Calculated properties

r2SCAN+rVV10 predicts that the reaction CoCp(CO)2 → Co(C5H5)(CO)* + CO (CoCp(CO)2 = dicarbonyl(cyclopentadienyl)cobalt) on amorphous SiO$_2$ with 4.1 OH/nm² (1.45 nm² cell) (remark: one patch of a glass that a learned potential made; the slab has a lower form) has a d_Co-O (new bond, product state) of 1.99 Å.